Simulation summary

Task: estimate the r2SCAN+rVV10 result for vacant O site near the boundary between non-crystalline Al2O3 and non-crystalline SiO2 (5.2 Å into the amorphous Al2O3 from interface 1, total charge 0, reaction: among the atoms of the O vacancy + H2, a step that breaks Al-O, Al-H, Al-H, Al-O, Al-H and Al-O and forms Al-O, Al-O, Al-O and Al-H) (remark: one path at one site in one model; the products have a lower arrangement; the end differs between HSE06 and r2SCAN; not checked against measurements).
Answer: energy of the final state with respect to the neutral site plus free H2 -0.89 eV